Computed values

PtCu14Zn in Amm2 was studied in r2SCAN, where its Bader partial charge averaged over Pt sites equals -0.81 e, its Bader partial charge averaged over Cu sites equals 0.03 e and its Bader partial charge averaged over Zn sites equals 0.37 e.
Sr8Ga7 in P213 was studied in r2SCAN, where its Bader partial charge averaged over Sr sites equals 1.23 e and its Bader partial charge averaged over Ga sites equals -1.39 e.